Computed values

Q: What does r2SCAN give for a neutral vacant Bi site (VBi) in BiSc2Te (space group R-3m) (28-atom simulation cell, with respect to the elemental phases)?
A: The formation energy is 3.10 eV.

Task: estimate the vdW-DF2 result for Co-site Ni (NiCo) in CoBa2Si2O7 (space group P-421m) (1 out of 4).
Answer: net spin moment of the cell 11 μB and largest spin moment on one atom 2.566 μB